{"formula": "otherwise clean 2×2 adatom reconstruction of Ge(111)", "case": "reaction F* + H* → HF(g) (recombinative desorption) at an adatom and the nearest rest atom (Ge-F and Ge-H), 1.66 nm² cell", "xc": "transition-state theory on r²SCAN+rVV10", "remark": "this method missed its lab check on barriers", "log10 of k in 1/s for the activated step at a temperature of 300 °C": 1.8, "log10 of k in 1/s for the activated step at a temperature of 400 °C": 3.5, "log10 of k in 1/s for the activated step at a temperature of 500 °C": 4.8}
{"formula": "amorphous Ga-Zn oxide (Ga:Zn = 5:1)", "case": "Ga atom (bonded to 4 O at 1.83 to 1.98 Å), defect-free, quenched sample 8", "xc": "LAK on r²SCAN geometries", "remark": "such values missed their lab check; a learned potential made the glass", "⁷¹Ga quadrupolar coupling constant C_Q [MHz]": -26.2}
{"formula": "gas-phase reaction Cu(acac)2 + SiHCl3 → Cu(SiCl3)(acac) + Hacac", "case": "Hacac: acetylacetone (enol), acac: acetylacetonate", "xc": "ωB97X-D3(BJ)", "ΔS‡(298 K, 1 bar) relative to separated reactants on the doublet surface [J/(mol K)]": -159.4, "ZPVE term in the enthalpy barrier for the doublet channel with respect to infinitely separated reactants [kJ/mol]": -6.9}
{"formula": "reaction Al(C2H5)2(dmap)* → Al(C2H5)2* + dmap* on Al/Cu-terminated θ-CuAl2(101)", "case": "dmap: 1-dimethylamino-2-propoxide", "xc": "harmonic transition-state theory on optB88-vdW//rev-vdW-DF2", "remark": "the same calculation in rev-vdW-DF2 missed its lab check on barriers", "log10 of the forward rate constant in s⁻¹ at 200 °C": 5.1, "log10 of the forward rate constant in s⁻¹ at 300 °C": 6.4, "log10 of the forward rate constant in s⁻¹ at 400 °C": 7.3, "base-10 logarithm of the per-site reverse rate constant in s⁻¹ at 300 °C and unit coverages": 6.8, "log10 of the reactive sticking coefficient at 300 °C": 0.0}
{"formula": "Nb/NiAl(110) (single adatom, bare surface)", "case": "unreacted with the surface", "xc": "r²SCAN+rVV10", "remark": "this method missed its lab check", "adatom binding energy Eb, free-atom reference (positive = bound) [eV]": 4.30}
{"formula": "monoclinic zirconia", "sg": "No. 14", "case": "As(O), on the O site with 3 Zr neighbours at a mean 2.09 Å, net spin 0 μB at charge +3 and 1 μB at charge +2, in a metastable form at charge +3", "xc": "r²SCAN + one-dimensional multiphonon theory with HSE06 coupling", "remark": "it has rearranged away from the named sites; one charge is never the lowest (negative U); other routes probably dominate; such values missed their lab check badly, and real capture can be far faster", "σn (direct multiphonon, 300 K, q = +3) [cm²]": 1.7e-16}
{"formula": "initially clean rutile SnO2(110) with 3.1 adsorbed HF molecules per nm²", "case": "1.29 nm² cell", "xc": "r²SCAN+rVV10", "remark": "sensitive to the slab's thickness", "average Bader charge, before surface modification, on surface Sn atoms that receive 1 added F [e]": 2.53, "avg. Bader partial charge, surface Sn carrying 1 added F, after modification [e]": 2.64, "pre-modification average Sn–O back-bond distance (bonds that remain unbroken) at surface Sn sites that bind 1 added F [Å]": 2.035, "average length of the unbroken Sn–O back bonds after surface modification, for surface Sn atoms with 1 added F attached [Å]": 2.078}
{"formula": "β-gallium oxide", "sg": "No. 12", "case": "(Al(Ga) + Li(Ga)) complex, charge 0, spin 1, on the Ga site with 4 O at a mean 1.84 Å and the Ga site with 6 O at a mean 2.00 Å, about C1 symmetry, nucleus: Ga with 4 O at 1.81 to 1.90 Å, 4.69 Å from the atom with the most spin", "xc": "PBEsol on HSE06 geometries", "remark": "the isotropic part lacks core polarization", "isotropic hyperfine parameter a(⁶⁹Ga) [MHz]": -35.9, "axial hyperfine coupling constant b of ⁶⁹Ga (with A∥ = a + 2b) [MHz]": 0.72}
{"formula": "amorphous indium gallium oxide with an atomic In:Ga ratio of 3:1", "case": "O atom (bonded to 3 In and 1 Ga; to 4 In without the defect; 3.63 Å from the defect) at interstitial H (charge -1; as a hydroxyl; nearest metals Ga at 2.4 Å, In at 2.4 Å, In at 2.5 Å, In at 2.7 Å and In at 3.5 Å)", "xc": "LAK on r²SCAN geometries", "remark": "such values missed their lab check; a learned potential made the glass; metals trap two of the electrons, and in HSE06 such forms are almost never as stable as charge +1; includes a lasting rearrangement of the glass", "¹⁷O NMR quadrupolar coupling parameter C_Q [MHz]": 1.20}
{"formula": "amorphous In-Ga-Zn oxide (In:Ga:Zn = 3:2:1)", "case": "O atom (neighbours Zn at 1.93 Å (which has 4 O), Zn at 1.96 Å (5 O), Zn at 1.97 Å (4 O), In at 2.08 Å (5 O)), defect-free, quenched sample 3", "xc": "r²SCAN ΔSCF", "remark": "not checked against measurements; a learned potential made the glass", "core-electron binding energy shift ΔCEBE of O 1s from the O mean in the defect-free film [eV]": 0.29}
{"formula": "diamond (carbon)", "case": "O(C), charge +1, 1 unpaired electron", "xc": "r²SCAN + T-matrix", "remark": "not checked against measurements; leaves out scattering by the defect's spin or reorientation", "ν_res, lowest resonant scattering frequency of phonons, sharp or broad, from phase shifts [THz]": 16}
{"formula": "4H-silicon carbide", "case": "defect pair of a B substitutional on C and a vanadium substitutional on Si, 4H polytype, charge -1, spin 1/2, on the quasi-cubic site of C and the quasi-cubic site of Si, about Cs symmetry, nucleus: B with 3 Si at 1.92 to 1.93 Å and 1 V at 2.00 Å, part of the defect, 2.0 Å from the atom with the most spin", "xc": "PBEsol on HSE06 geometries", "remark": "a mean over unlike nuclei or directions; sensitive to the k-mesh", "isotropic hyperfine parameter a for ¹¹B [MHz]": -15.1, "dipolar hyperfine coupling T of ¹¹B (A∥ = a_iso + 2T) [MHz]": 1.84, "¹¹B nuclear quadrupole coupling eQV_zz/h [MHz]": 0.18, "atomic spin population (Voronoi partitioning) [electrons]": -0.017}
{"formula": "InGaZnO4 (IGZO)", "sg": "No. 10", "case": "Co(Ga), Ga and Zn ordered in rows, charge -1, spin 3/2, about Cs symmetry, nucleus: O with 2 Zn at 1.94 Å, 1 Co at 2.00 Å and 1 Ga at 2.01 Å, 2.0 Å from the atom with the most spin", "xc": "DD-PBE0 on HSE06 geometries", "¹⁷O isotropic hyperfine coupling constant [MHz]": -12.8, "axial component of the ¹⁷O hyperfine tensor, (A∥ − A_iso)/2 [MHz]": -2.44, "¹⁷O quadrupolar coupling constant CQ [MHz]": 0.73, "atomic spin population (Voronoi partitioning) [electrons]": 0.054}
{"formula": "the aqueous cleavage of the Si-N bond of SiF3-N(SiH3)2 (a cluster model of silicon nitride) by HF", "case": "1 further explicit water, etchant at 1 mol/L, associative path", "xc": "ωB97M-V/C-PCM//B3LYP-D4", "remark": "this method missed its lab check; no saddle was found, so a constrained structure stands in for it", "fourth transition-state free energy with respect to infinitely separated reactants (silicon–nitrogen bond cleavage, 25 °C) [kJ/mol]": 6.5}
{"formula": "a-In–Ga–Zn–O with cation ratio In:Ga:Zn = 5:1:3", "case": "O atom (bonded to 3 In and 1 Ga; 3.17 Å from the defect) at an O vacancy holding two H (charge +2; as one H on metal and a hydroxyl; the missing O was bonded to 2 In and 2 Zn; nearest metals In at 1.9 Å, Zn at 2.1 Å, Zn at 2.2 Å, In at 2.6 Å and Zn at 3.7 Å)", "xc": "r2SCAN", "remark": "such values missed their lab check; a learned potential made the glass", "¹⁷O NMR quadrupolar coupling parameter C_Q [MHz]": -1.35, "asymmetry parameter η of the electric field gradient tensor": 0.77}
{"formula": "amorphous gallium zinc oxide with an atomic Ga:Zn ratio of 1:2", "case": "Zn atom (bonded to 5 O; 3.54 Å from the defect) at interstitial H (charge -1; as H on metal; nearest metals Zn at 1.6 Å, Zn at 1.7 Å, Zn at 2.3 Å, Zn at 2.5 Å and Ga at 2.9 Å)", "xc": "LAK on r²SCAN geometries", "remark": "such values missed their lab check; a learned potential made the glass; usually not the lowest form at this charge", "⁶⁷Zn quadrupole coupling constant (C_Q) [MHz]": -21.8}
{"formula": "α-Al2O3", "sg": "R-3c", "case": "C on O's site next to Ga on Al's site, charge -1, spin 1/2, about C1 symmetry, nucleus: Al with 5 O at 1.88 to 2.05 Å and 1 C at 1.89 Å, 1.89 Å from the atom with the most spin", "xc": "HSE06", "remark": "the isotropic part lacks core polarization", "²⁷Al Fermi contact coupling A_iso [MHz]": -19.9, "²⁷Al anisotropic hyperfine constant b (A∥ = a + 2b) [MHz]": 3.00}
{"formula": "solution-phase (aqueous) cleavage of Si-O in Si(OH)3-OH by the OH⁻ ion", "case": "1 further explicit water, etchant at 1 mol/L, associative path", "xc": "r²SCAN-D4/SMD//B3LYP-D4", "remark": "this method missed its lab check; with so few waters the barrier may be far off", "overall free-energy barrier ΔG‡ (25 °C, largest climb from the reactants or any earlier minimum) [kJ/mol]": 49.1, "per-bond log10 TST rate (rate in s⁻¹) for 1 M etchant at T = 25 °C": 4.2}
{"formula": "zinc-blende CdTe", "sg": "F-43m", "case": "vacancy of Te next to interstitial H, charge -1, C2v symmetry, local vibrational mode: the highest of 3, an asymmetric Cd-H-Cd stretch", "xc": "PBEsol at r²SCAN's lattice", "remark": "the cell may be too small; rough, as the stretch pulls hard on its neighbours", "ω_harm (64-site cell, 1 k-point) [cm-1]": 1158}
{"formula": "a-In–Ga–Zn–O with cation ratio In:Ga:Zn = 2:1:3", "case": "O atom (bonded to 2 In and 2 Zn; 3.10 Å from the defect) at interstitial H (charge -1; as a hydroxyl; nearest metals Zn at 2.3 Å, Zn at 2.4 Å, Zn at 2.5 Å, Zn at 2.6 Å and In at 2.8 Å)", "xc": "r2SCAN", "remark": "such values missed their lab check; a learned potential made the glass; metals trap two of the electrons, and in HSE06 such forms are almost never as stable as charge +1; includes a lasting rearrangement of the glass", "¹⁷O NMR quadrupolar coupling parameter C_Q [MHz]": 1.53, "asymmetry parameter η of the electric field gradient tensor": 0.77}
{"formula": "tetragonal strontium titanate", "case": "(F(O) + v(Ti)) complex, charge -3, on the O site with 2 Ti at 1.96 Å and 4 Sr at 2.67 to 2.85 Å, atom: O with 1 Ti at 1.78 Å and 4 Sr at 2.51 to 2.78 Å, 2.1 Å from the defect", "xc": "PBEsol ΔSCF on r²SCAN geometries", "remark": "such values missed their lab check", "ΔEB(O 1s) relative to the same site in the perfect lattice [eV]": -0.46, "O 1s core-level binding energy shift relative to the average over O sites in the perfect crystal [eV]": -0.47}
{"formula": "fluorite calcium fluoride", "case": "(O(F) + Y(Ca)) complex, in its lowest form at each charge", "xc": "HSE06", "remark": "the supercell may bias an open shell's anisotropy; not checked against measurements", "lowest diagonal component of the elastic dipole tensor in its principal axes, for charge state +1 and a Fermi level at the valence band edge (positive if it swells the crystal) [eV]": -1.2, "intermediate principal component of the defect elastic dipole in charge state +1, Fermi energy at the valence-band maximum, positive for a defect that expands the host [eV]": 1.8, "largest principal value of the elastic dipole tensor in charge state +1 with the Fermi level at the VBM (positive for lattice expansion) [eV]": 2.4}
{"formula": "regular-density glassy SiO2 (structure created by bond switching)", "case": "one HCl molecule, at one cell's bottleneck, in a ring of 7 Si and 7 O atoms, centred 2.27 Å from the nearest atom of the undisturbed glass, closest contact H to O 1.92 Å, at the transition state", "xc": "r²SCAN+rVV10", "remark": "the glass is a bond-switching model; the top is approximate, as no saddle converged", "sum of the net Bader charges of the molecule's atoms [e]": 0.00, "bond length r of the molecule [Å]": 1.284, "maximum atomic displacement of the glass [Å]": 0.39, "distortion energy of the glass matrix [eV]": 0.48}
{"formula": "Ag adatom on Rh(110)", "xc": "PBEsol", "energy change upon incorporation by exchange with a surface atom [eV]": 0.634}